formula	system	method	effective mass of electrons [m_e]
tetragonal CaWO4	-1% biaxial strain parallel to (001)	PBE	3.16